Crystal; Space group; System; Method; Remark; Result
AuBe12; I4/mmm; neutral N at an interstitial site, simulation box of 52 atoms; v2-sregTM; -; DOS within ~0.4 eV of E_F 0.203 states/eV per atom
D022 Al3Ta; -; Ti dopant on an Al site (site 1 of 2), on 1 of 27 sublattice sites; PBEsol; -; DOS within ~0.4 eV of E_F 0.259 states/eV per atom
GaInS2; P21/m; (0 1 0) surface, film thickness 9.2 Å; HISS; -; computed min. direct gap 2.332 eV
Y2Fe2CSn2; C2/m; (010) surface, 10.1 Å film; HSE06; doubtful; work function 4.11 eV
Ir2SbY5; Fmmm; neutral Y vacancy (3-fold site), simulation box of 32 atoms; PBEsol; -; DOS within ~0.4 eV of E_F 0.856 states/eV per atom
MgNiRh2; I-4m2; (1 0 0) surface, film thickness 3.7 Å; r2SCAN; -; DOS within ~0.2 eV of E_F 1.469 states/eV per atom
Mo2STe3; Pmn21; -; GW (G₀W₀@HSE06); -; computed electronic band gap 1.00 eV
Cr2Ga; I4/mmm; -; vdW-DF-cx; -; DOS within ~0.4 eV of E_F 0.773 states/eV per atom
Ag3Cu2; P4mm; -; rMS-RPBEl; -; DOS within ~0.4 eV of E_F 0.284 states/eV per atom
Ag2Ba2Mg; P4/mbm; neutral interstitial Ag, simulation box of 30 atoms; v2-sregTM; -; DOS within ~0.4 eV of E_F 0.707 states/eV per atom
Mo6PtNi; P4/mmm; neutral Mo-on-Pt antisite, 32-atom cell; r2SCAN; -; DOS within ~0.4 eV of E_F 0.884 states/eV per atom
Ge4Hf4Ni; C2/m; (1 1 0) surface, film thickness 3.5 Å; r2SCAN; -; DOS within ~0.2 eV of E_F 0.786 states/eV per atom
NiAuSn4; P4/mmm; -; PBEsol; -; formation energy -0.17 eV/atom
NbPt3; -; (100)-cut slab, approx. thickness 9 Å, Au instead of the outermost Pt; r2SCAN; -; computed electronic band gap 0.00 eV
Ba2MgBiO6; Fm-3m; -; r2SCAN; -; DOS within ~0.4 eV of E_F 0.729 states/eV per atom
Co6P6TiZr2; Fmmm; -; PBEsol; doubtful: it relaxed to a cell whose proportions differ from the given one's by over 8%; "DOS within ~0.4 eV of E_F 0.609 states/eV per atom; spin polarisation in the vicinity of the Fermi level 2.33 %; maximum site-projected spin moment 0.459 Bohr magnetons; enthalpy of mixing ΔH_mix from the I4/mmm end members ZrCo2P2 and TiCo2P2 4.088 meV per atom"